Q: What does r2SCAN+rVV10 give for cubic CaF₂(111) deposited on face-centered cubic Au(111) (remark: an idealized interface; this method failed its lab check)?
A: The inverse interface capacitance with frozen ions is 4.5 m²/F and the added equivalent oxide thickness with frozen ions is 1.6 Å.